{"formula": "CuAu-ordered AlGaN2", "sg": "P-4m2", "case": "Zn substituting for Al, 1 in 8", "xc": "B3LYP", "theoretical largest eigenvalue gap in the neighborhood of the Fermi level [eV]": 3.482, "theoretical energy separation between the highest filled and lowest empty states [eV]": 0.000, "net spin magnetization integrated over the cell [Bohr magnetons]": 1, "maximum spin magnetic moment on a single atom [Bohr magnetons]": 0.121}
{"formula": "Si5C3Ge2", "sg": "Cm", "case": "neutral Ge-on-Si antisite (site 5 of 5), 30-atom cell, from the pure elements", "xc": "PET-OMAD-S (machine-learned potential)", "energy of formation [eV]": 0.55}
{"formula": "hexagonal NbSe8W3", "sg": "P-6m2, no. 187", "case": "As atom occupying a Se lattice site (site 2 of 4), site fraction 1/24", "xc": "r²SCAN+rVV10", "density of states within about 0.4 eV of the Fermi energy [states/eV per atom]": 0.328}
{"formula": "orthorhombic ordered In0.6Ga0.4As0.8Sb0.2 (100)", "sg": "Imm2, no. 44", "case": "slab thickness = 6.4 Å", "xc": "PBE+D3(BJ)", "electron affinity χ [eV]": 4.58}